DFT results

Within r2SCAN shifted to the HSE06 gap, rhombohedral BaPtF (R-3m) is found to have a direct contribution to the absorption coefficient at 589 nm of 27 per μm.
tetragonal Ti4O5 (I4/m) was studied in r2SCAN+U shifted to the HSE06 gap, where its direct contribution to the absorption coefficient at 589 nm equals 38 per μm.
Ba2BiO4 (C2) was studied in r2SCAN shifted to the HSE06 gap, where its direct contribution to the absorption coefficient at 589 nm equals 16 per μm.
orthorhombic Sr3LaFe2O8 (Amm2) was studied in r2SCAN+U shifted to the HSE06 gap, where its direct contribution to the absorption coefficient at 589 nm equals 23 per μm.
Within r2SCAN+rVV10 shifted to the HSE06 gap, monoclinic K2Se5 (C2/m) is found to have a direct contribution to the absorption coefficient at 589 nm of 18 per μm.
monoclinic MgVN2 (P2/c) was studied in r2SCAN shifted to the HSE06 gap, where its direct contribution to the absorption coefficient at 589 nm equals 30 per μm.
Na2TiSb2Se6 (C2/m) was studied in r2SCAN+rVV10 shifted to the HSE06 gap, where its direct contribution to the absorption coefficient at 589 nm equals 17 per μm.
rhombohedral Ba3CdRuO6 (R-3c) was studied in r2SCAN shifted to the HSE06 gap, where its direct contribution to the absorption coefficient at 589 nm equals 11 per μm.
Within r2SCAN shifted to the HSE06 gap+SOC, Ca2Bi2O2Se3 (C2/m) is found to have a direct contribution to the absorption coefficient at 589 nm of 19 per μm.
Within r2SCAN+U+rVV10 shifted to the HSE06 gap, monoclinic ZrTiI6 (C2/m) is found to have a direct contribution to the absorption coefficient at 589 nm of 7.2 per μm.
triclinic AgSeO3 (P-1) was studied in r2SCAN+rVV10 shifted to the HSE06 gap, where its direct contribution to the absorption coefficient at 589 nm equals 58 per μm.
Within r2SCAN+rVV10 shifted to the HSE06 gap, Pt2TiS6 (C2/m) is found to have a direct contribution to the absorption coefficient at 589 nm of 20 per μm.
monoclinic Tl2Ce2NpS6 (C2/m) was studied in r2SCAN+rVV10 shifted to the HSE06 gap, where its direct contribution to the absorption coefficient at 589 nm equals 10 per μm.
monoclinic ZrB12H12 (C2/c) was studied in r2SCAN shifted to the HSE06 gap, where its direct contribution to the absorption coefficient at 589 nm equals 9.0 per μm.
trigonal PaZrI6 (P-31m) was studied in r2SCAN+rVV10 shifted to the HSE06 gap, where its direct contribution to the absorption coefficient at 589 nm equals 2.8 per μm.
Within r2SCAN shifted to the HSE06 gap, orthorhombic NaAg3F6 (Amm2) is found to have a direct contribution to the absorption coefficient at 589 nm of 20 per μm.